TaN (space group P-62m, No. 189), interstitial B, alternative low-energy site, B replacing and ejecting N, 1 N neighbours, displaced N host atoms, 0.29 Å from the closest ideal N position | r²SCAN (remark: not checked against measurements) | relative energy (above r2SCAN's most stable site, which has B next to 1 N, host N displaced off the lattice sites; without zero-point energy) 0.05 eV
Ta5N6 (space group P63/mcm, No. 193), interstitial O, alternative low-energy configuration, O coordinated to 4 Ta and 6 N, 1.79 Å from the closest Ta site of the defect-free lattice | r²SCAN (remark: not checked against measurements; the real crystal is probably full of vacancies, unlike this ideal one) | relative energy (above r2SCAN's most stable site, which has O next to 3 Ta and 4 N; without zero-point energy) 0.03 eV
Ni2Al3 (space group P-3m1), interstitial B, another low site, B next to 3 Ni and 4 Al, host Al displaced off the lattice sites, 1.22 Å from the nearest ideal Al site | RPBE on rescaled r2SCAN geometries (remark: not checked against measurements; the lowest interstitial has a host atom off its site, which may take a high barrier to reach) | relative energy (above r2SCAN's most stable site, which has B next to 8 Al and 3 Ni, host Ni displaced off the lattice sites; without zero-point energy) 0.02 eV
Co (space group Fm-3m, No. 225), interstitial P, ferromagnetic, a further low-energy configuration, P surrounded by 6 Co, with host Co pushed off the lattice sites, 1.32 Å from the nearest ideal Co position | RPBE (remark: not checked against measurements) | relative energy (above RPBE's most stable site, which has P next to 6 Co; without zero-point energy) 0.03 eV